- Sc2FeAg [P4/mmm]: DFT-PBEsol E<sub>f</sub> -0.27 eV per atom